In3Ir in #63, Sn_{In} (3-fold site), 1 in 18 | LDA (remark: doubtful: it includes the strain energy of another functional's geometry) | substitution energy 0.1 eV
As3Ga3In4Sb4 in #1, Te_{As} (next to 4 In), 1 in 6 | PET-MAD-S 1.6 (machine-learned potential) | substitution energy -0.1 eV
La2O2Zn in #139, neutral v_{Zn}, 25-atom cell | PBEsol | density of electronic states g(E) within roughly 0.4 eV on either side of the Fermi level 0.584 states/eV per atom
CaGa4O7 in #15, P_{O} (site 1 of 4), 1 in 14 | r²SCAN | cell parameter a 13.82 Å | lattice parameter b 9.370 Å | length of lattice vector c 5.514 Å | average bond length at the dopant site (2 nearest neighbors) 2.236 Å | relative change in mean atomic volume 6.539 %
Ge2Ru3Ta (110) surface in #123, 8.5 Å film | HSE12 | theoretical bandgap 0.0 eV
BCoLaN (100) surface in #129, 16.6 Å film | BLYP (remark: doubtful: it includes the strain energy of another functional's geometry) | specific surface energy 1.3 J/m2
MoS8TiV2 in #25 | r2SCAN+D3(BJ) | density of electronic states g(E) within roughly 0.4 eV on either side of the Fermi level 0.372 states/eV per atom | spin polarization near the Fermi level 21.08 % | largest atomic spin magnetic moment 0.883 μ_B
ordered Hg0.2Zn0.8Te (100) surface in #119, 8.7 Å film | HSEsol | electron affinity (EA) 3.6 eV
C3Cu2S3 in #2 | HISS (remark: doubtful: the average over energy may be far from the value at the Fermi level itself, and can even change the other way) | density of electronic states g(E) within roughly 0.4 eV on either side of the Fermi level 0.076 states/eV per atom
AlC3Nb4 MAX phase | HSE12s+SOC | density of electronic states g(E) within roughly 0.4 eV on either side of the Fermi level 0.260 states/eV per atom
ScCu2Al in Fm-3m, Ta substituting for Sc, 1 in 8 | r²SCAN | substitution energy 1.1 eV
Ir3Mo8Nb4Rh in #8 | HSE06 (remark: doubtful: it includes the strain energy of another functional's geometry) | alloy formation enthalpy from the Ama2 parent compounds NbMo2Ir and NbMo2Rh -0.777 meV/atom
Mn2NbZr in #225 | r2SCAN+rVV10 | density of electronic states g(E) within roughly 0.4 eV on either side of the Fermi level 0.719 states/eV per atom | spin polarization near the Fermi level -49.57 % | largest atomic spin magnetic moment 0.624 μ_B
Ir2Rh (001) surface in #141, 11.4 Å film | HSE06 | theoretical bandgap 0.0 eV
Ba8Ca (100) surface in #139, 12.8 Å film | vdW-DF-cx (remark: doubtful: the cells may differ in a second way, such as a distortion that only some of them made, so their differences needn't come from the stated change) | density of electronic states g(E) within roughly 0.2 eV on either side of the Fermi level 1.306 states/eV per atom
AgIn2Sn2 in #107 | HSE06 | density of electronic states g(E) within roughly 0.4 eV on either side of the Fermi level 0.405 states/eV per atom
La4P2SbSe in #10 | r²SCAN | cell parameter a 7.563 Å | lattice parameter b 4.370 Å | length of lattice vector c 7.644 Å
α-Ga2O3 in R-3c, Cu substituting for Ga, 1 in 16 | LDA+U | net spin magnetic moment per cell 2 μ_B | largest atomic spin magnetic moment 0.892 μ_B
In3Ir2Ti3 (10-10) surface in #189, 12.6 Å film | r2SCAN+SOC (remark: doubtful: it includes the strain energy of another functional's geometry) | specific surface energy 1.9 J/m2
Fe2MgSc3 (110) surface in #123, 4.4 Å film | PBEsol | E_vac − EF 2.8 eV
Ge2In3RuY3 (10-10) surface in #189, 12.5 Å film | MS0 | E_vac − EF 3.2 eV
GdPt2Si2 (100) surface in #129, 6.3 Å film | HSE06 (remark: doubtful: it includes the strain energy of another functional's geometry) | specific surface energy 1.5 J/m2
AlGaSc in #187, Hf_{Sc}, 1 in 12 | r2SCAN+SOC (remark: doubtful) | substitution energy 0.5 eV
CoFe2Ni in #47 | EAM (force field) | compression modulus 140 GPa